First-principles data

## V2WRu9 intermetallic [R3m]
r2SCAN meta-GGA results
G: 137 GPa
Young's modulus: 356 GPa